First-principles data

DFT (PBEsol) predicts that Cr3Se4 in C2/m has a d_avg (Cr site to first-shell neighbours) of 2.622 Å.